compound  symmetry  case  theory  remark  result  observed
UPt  Cmcm  (001) slab, film 6.0 angstroms in thickness  DFT-LDA  doubtful  vacuum work function 3.98 eV  -
RhAg3Zn4  P4/mmm  (110) surface, 4.3 Å film  r2SCAN meta-GGA  -  average distance from each atom to its closest neighbor 2.631 angstrom; film thickness t from the outermost nuclear positions 2.753 angstrom; shortest interatomic distance d<sub>min</sub> 2.553 angstrom  -
Na<sub>2</sub>CuF<sub>4</sub>  P2<sub>1</sub>/c  (010) slab, film 4.6 angstroms in thickness  r2SCAN meta-GGA  -  specific surface energy 0.42 J m-2  -
Ba<sub>4</sub>Au<sub>3</sub>  R-3m  -  PET-OMat-S (machine-learned potential)  -  bulk modulus K 23 GPa  -
Al4PAs3  R3m  neutral Al vacancy (site 1 of 4), 32-atom cell  r2SCAN meta-GGA  doubtful: the moment doesn't fit the electron count, so bands are partly filled on this k-mesh  total spin magnetic moment of the cell 1.135 Bohr magnetons; largest single-site spin moment (m<sub>max</sub>) 0.183 Bohr magnetons  -
Ag<sub>2</sub>HgGeS<sub>3</sub>Te  Cm  (010) slab, film 8.0 angstroms in thickness  HISS  -  EA 4.19 eV  -
TaW3S5Se3  P1  neutral S vacancy (site 2 of 5), 24-atom cell  r2SCAN+D3(BJ)  -  avg. 1NN radial relaxation around the defect (+ outward, − inward) -0.093 angstrom; maximum host-atom displacement Δr<sub>max</sub> 0.131 angstrom  -
Y<sub>8</sub>SiAs<sub>4</sub>S<sub>3</sub>  R-3m  neutral arsenic vacancy defect (site 2 of 2), 32-site supercell, all Δμ = 0 relative to the elemental phases  PET-OMAD-S (machine-learned potential)  -  formation enthalpy 3.79 eV  -
MgPb<sub>2</sub>S<sub>3</sub>  P-3m1  phosphorus atom occupying a sulfur lattice site (next to 3 Mg and 3 Pb), sublattice concentration 1/12  r2SCAN meta-GGA  -  calculated largest spacing between adjacent energy levels near the Fermi level 0.580 eV; calculated HOMO-LUMO energy gap ΔE<sub>HL</sub> 0.000 eV  -
triclinic Re$_{2}$SSe$_{3}$  P$\bar{1}$  nanosheet, 1 monolayer  MS0  -  ionisation energy 5.42 eV  -
YAu<sub>2</sub>Al<sub>3</sub>  P6/mmm  germanium atom occupying an aluminum lattice site, sublattice concentration 1/18  DFT (PBEsol)  -  mean density of states in a window of roughly ±0.4 eV centred on E<sub>F</sub> 0.309 states/eV per atom  -
Li<sub>2</sub>ZnSiS<sub>4</sub>  I-4  (100) slab, film 5.5 angstroms in thickness  HSE06 hybrid DFT  -  calculated electronic band gap 3.86 eV  bulk Li2ZnSiS4 (orthorhombic): band gap 3.9 eV